C6H8N2 (P21/c) | r2SCAN+D3(BJ) | average electron effective mass: 1.83 m₀
Bi$_2$Si$_3$O$_9$ (P6$_3$/m, hexagonal), under 6 GPa | DFT-r2SCAN | average electron effective mass: 1.02 m₀
Mg$_2$Hg$_2$ZnTe$_5$ (I$\bar{4}$m2, tetragonal) | DFT-r2SCAN | average electron effective mass: 0.10 m₀
PbTe (P63mc), on the lattice of HgTe | DFT-PBEsol (remark: doubtful: the gap is so narrow that the bands may be inverted) | average electron effective mass: 0.44 m₀ [measured: unstrained PbTe (halite, Fm-3m): electron mass 0.21 m_e (density-of-states)]